Simulation summary

Task: estimate the r2SCAN result for TiHfGe<sub>2</sub>O<sub>8</sub> (space group No. 21) (remark: doubtful: it includes the strain energy of another functional's geometry).
Answer: formation energy -2.6 eV per atom

Task: estimate the r2SCAN result for Cd<sub>8</sub>S<sub>4</sub>Se<sub>3</sub>Te (space group No. 156).
Answer: volume 28 Å³ per atom

Q: What does LDA give for In2Ga (space group P-62m) (remark: doubtful)?
A: The electronic density of states near the Fermi level (within about 0.2 eV) is 0.385 states/eV per atom.

Q: What does PW91 give for Si<sub>3</sub>GeSn<sub>2</sub> (space group No. 44) (biaxially strained by +1.5% in the (001) plane)?
A: The calculated VBM–CBM gap is 0.2 eV.